First-principles data

At the r2SCAN shifted to the HSE06 gap level, PuO(CO3) (P63/mmc) shows a refractive index at 589 nm (across c) of 1.76 and a refractive index at 589 nm (along c) of 1.99.
At the r2SCAN with spin–orbit coupling level, C15H18N2O2 (P1) shows a valence spin splitting of 0.00 meV and a conduction spin splitting of 0.00 meV.
According to r2SCAN meta-GGA, Rh3Pt4Zn2 (C2/m, #12) has an electrons per atom (filled shells, Rh 4d) of 8.3, a band centre from the Fermi level (filled shells, Rh 4d) of -2.62 eV, an electrons per atom (filled shells, Pt 5d) of 9.0, a band centre from the Fermi level (filled shells, Pt 5d) of -3.63 eV, an electrons per atom (filled shells, Zn 3d) of 10 and a band centre from the Fermi level (filled shells, Zn 3d) of -7.24 eV.
According to r2SCAN+rVV10, CdSnSBr2 (Cmcm, #63) has a band centre from the valence band top (filled shells, S 3p) of -2.37 eV, an electrons per atom (filled shells, Br 4p) of 5.5 and a band centre from the valence band top (filled shells, Br 4p) of -2.45 eV.
According to r2SCAN meta-GGA, Y5Ni2Si (I4/mcm, #140) has a nearest neighbours (Ni–Ni) of 2.67 Å, a nearest neighbours (Y–Ni) of 2.86 Å and a nearest neighbours (Y–Si) of 3.16 Å.
At the r2SCAN+U level, W3O7F (Cmmm, #65) shows a bulk modulus of 265 GPa.
According to r2SCAN meta-GGA, Np-237 Mossbauer data on TlPbNpBr6 (P-31c, #163) has an isomer shift against NpAl2 (Np) of 29 mm/s.
At the r2SCAN with spin–orbit coupling level, Ba3BiSb (P21/c, #14) shows a r2SCAN gap with the coupling of 0.59 eV.
At the r2SCAN+rVV10 shifted to the HSE06 gap level, Te2SO7 (Pmn21, #31) shows an onset of direct absorption at 1 per μm of 5.01 eV, a theoretical onset above band gap of 0.06 eV, an onset of direct absorption at 10 per μm of 5.24 eV, a direct absorption at 589 nm of 0.00 per μm and an efficiency of an ideal solar cell 0.5 μm thick by direct absorption of 0.0 %.
At the r2SCAN meta-GGA level, Sr2PdZn2 (Amm2, #38) shows a nearest neighbours (Pd–Zn) of 2.63 Å, a nearest neighbours (Sr–Pd) of 3.18 Å and a nearest neighbours (Sr–Zn) of 3.18 Å.
According to r2SCAN+U, RbCrF6 (R-3) has an other spins edge below the valence band top of 1.42 eV and an other spins edge above the conduction band bottom of 0.90 eV.
According to r2SCAN meta-GGA, MgCoNiSn (F-43m, #216) has an elastic constant (C11) of 179 GPa, an elastic constant (C12) of 88.4 GPa and an elastic constant (C44) of 96.7 GPa.